Computed values

r2SCAN predicts that interstitial H in amorphous In-Ga-Zn oxide (In:Ga:Zn = 4:1:1) (charge -1, as a hydroxyl whose O is bonded to In at 2.04 Å, In at 2.10 Å, with the next O 1.43 Å from H) (remark: a learned potential made the glass; this method's wavenumbers just missed their lab check) has an O-H stretching frequency in the harmonic approximation of 2516 1/cm, an O–H bond length of 1.025 Å and a net atomic charge of H from Bader analysis of 0.63 e.
r2SCAN+rVV10 gives the reaction [C5H7O2]* + Hf(NMe2)4 → NMe2* + [C5H7O2]Hf(NMe2)3* (Hf(NMe2)4 = tetrakis(dimethylamido)hafnium) at a full inhibitor layer of acetylacetone (enol) (bound by Hacac + OH* → C5H7O2* + H2O; 3.6 per nm²), less one molecule per cell, on a-Al$_2$O$_3$ (7.2 OH/nm²) (1.11 nm² cell) (remark: an unconfirmed saddle; one patch of a glass that a learned potential made; the slab has a lower form) a Hf–O distance between the reacting atoms in the transition state of 3.31 Å, a N–Al distance between the reacting atoms in the transition state of 2.72 Å, a Hf–N distance between the reacting atoms in the transition state of 2.14 Å and an O–Al distance between the reacting atoms in the transition state of 1.93 Å.
HSE06 predicts that wz-AlN with a cation-site Sc concentration of 29.2% (stress-free, one quasi-random Al34Sc14N48 cell, single domain) has a piezoelectric coefficient d$_{33}$ of 17.2 pm/V, a piezoelectric coefficient d$_{31}$ of -6.3 pm/V, a piezoelectric coefficient d$_{15}$ of -2.4 pm/V and an effective piezoelectric coefficient d33,f of a clamped film along c of 10.04 pm/V.
harmonic transition-state theory on RPBE//rev-vdW-DF2 predicts that SiH$_2$Cl$_2$* → SiH$_2$Cl* + Cl* on Mo(111) (remark: it probably has a faster way to split) has a log10 k$_f$(200 °C) in s⁻¹ of 11.6, a log10 k$_f$(300 °C) in s⁻¹ of 11.8, a log10 k$_f$(400 °C) in s⁻¹ of 11.9, a 300 °C reverse rate constant per site at unit coverages, log10(k/s⁻¹) of -5.8 and a log₁₀ of the surface reaction probability per collision from the gas phase at 300 °C of 0.0.
r2SCAN gives zirconium-site tantalum in monoclinic ZrO$_2$ (charge +1) an O Bader charge (one atom, 1.9 Å from the defect center) of -1.25 e, an O Bader charge (one atom, 2.0 Å from the defect center) of -1.26 e, a mean Bader charge on 3 O atoms at 2.1 Å from the defect centre of -1.30 e, a mean Bader charge on 2 O atoms at 2.2 Å from the defect centre of -1.33 e, a mean Bader charge on 3 Zr atoms at 3.4 Å from the defect centre of 2.67 e and a mean Bader charge on 3 Zr atoms at 3.5 Å from the defect centre of 2.66 e.
TASK on r2SCAN geometries predicts that the intrinsic SF on (111) in Si (Fd$\bar{3}$m) (under 2% compressive biaxial strain in the plane, repeated every 44 Å) (remark: not checked against measurements) has a theoretical band gap of the unfaulted crystal of 0.805 eV.
B2GP-PLYP-D3(BJ)//ωB97X-D3(BJ) gives gaseous Ta(OH)2⁺ (triplet, cation of: dihydroxotantalum) (remark: the singlet is spin-contaminated, so the true gap may differ much; a ground state's spin is unsure) a relative electronic energy of the singlet (triplet = 0) of 0.10 eV.
r2SCAN predicts that an O atom (bonded to 4 In at 2.14 to 2.30 Å) in a-InGaZnO (In:Ga:Zn = 5:1:6) (defect-free, quenched sample 3) (remark: such values missed their lab check; a learned potential made the glass) has a ¹⁷O QCC (C_Q) of 2.96 MHz and an electric field gradient asymmetry parameter of 0.32.
rev-vdW-DF2 gives the reaction NH3* → NH2* + H* on Si-terminated MnP-type RhSi(011) (axes b < a < c) a N-H bond length in the transition state (breaking bond) of 1.46 Å, a rigid-slab imaginary frequency at the first-order saddle point, given as a positive number of 1128 1/cm, a net Bader charge of the adsorbate at the transition state of -0.38 e and a zero-point energy correction to the forward activation energy of -0.22 eV.
a collision-limit estimate on ωB97M-V//PBE0-D3(BJ) predicts that the gas-phase reaction HfCpH3 → HfCpH2 + H (remark: not checked against measurements) has a log10 of the upper limit to the high-pressure-limit rate constant (s⁻¹) at 200 °C of -18.9, a log10 of the upper limit to the high-pressure-limit rate constant (s⁻¹) at 300 °C of -12.4 and a log10 of the upper limit to the high-pressure-limit rate constant (s⁻¹) at 400 °C of -7.9.
r2SCAN+rVV10 predicts that a free-standing (110) slab of tetragonal (P42/nmc) HfO$_2$ with 8 cation layers (indexed on a 3.6 × 3.6 × 5.2 Å cell, bare) (remark: not checked against measurements; it may have no barrier to the lower form; only metastable) has an out-of-plane distance between metal-ion layers 1 and 2, numbered from each free surface and averaged over the two of 2.606 Å, an out-of-plane distance between metal-ion layers 2 and 3, numbered from each free surface and averaged over the two of 2.571 Å, an out-of-plane distance between metal-ion layers 3 and 4, numbered from each free surface and averaged over the two of 2.538 Å and an out-of-plane distance between metal-ion layers 4 and 5, numbered from each free surface and averaged over the two of 2.529 Å.
harmonic transition-state theory on RPBE//rev-vdW-DF2 predicts that the reaction TiCl4* → TiCl3* + Cl* on Si-terminated C54-TiSi2(111) (remark: the reactant is unbound in this method, so this means little) has a log10 k$_f$(200 °C) in s⁻¹ of 13.0, a log10 k$_f$(300 °C) in s⁻¹ of 13.1 and a log10 k$_f$(400 °C) in s⁻¹ of 13.1.
HSE06 predicts that Ti on Zr's site in a stack of monoclinic ZrO2(010) between TiN(001) electrodes with 5.5 more O per nm² (3.1 Å from the electrode's outer plane at interface 1, in the monoclinic ZrO2, at a site bonded to 7 O, 9.2×10¹³ per cm²) (remark: one site in one model; a hybrid's energy for a metal is a doubtful reference; not checked against measurements) has a formation energy at the electrode's Fermi level (against hcp Ti and hcp Zr) of 1.27 eV.
r2SCAN+rVV10 gives the reaction C2H5S* → C2H5* + S* at a full inhibitor layer of ethanethiol (bound by EtSH → C2H5S* + ½ H2; 6.1 per nm²) on clean Cu(111) surface (1.48 nm² cell) (remark: a surface atom is also pulled from its site) a partial charge of the reacting Cu atom at the transition state from Bader analysis of 0.52 e, a partial charge of the reacting C atom at the transition state from Bader analysis of -0.12 e and a partial charge of the reacting S atom at the transition state from Bader analysis of -0.59 e.
one-shot HSE06 on r2SCAN+rVV10 orbitals and geometries predicts that a free-standing (011) film of 8 cation layers cut from monoclinic (P21/c) Hf0.5Zr0.5O2 (Hf and Zr in alternate planes, bare) (remark: not checked against measurements; the k-mesh can miss a band edge) has a mean electron affinity χ of the two faces, referenced to the bulk conduction band minimum of 1.60 eV.
scalar-relativistic PBE0 gives the yttrium–barium neutral-atom pair in isolation (lowest electronic state found, relative to the separate atoms) (remark: not checked against measurements) a V(r = 1.4 Å) of 63.36 eV, a V(r = 1.5 Å) of 44.23 eV, a V(r = 1.6 Å) of 30.73 eV, a V(r = 1.8 Å) of 14.53 eV, a V(r = 2 Å) of 6.597 eV and a V(r = 2.2 Å) of 2.803 eV.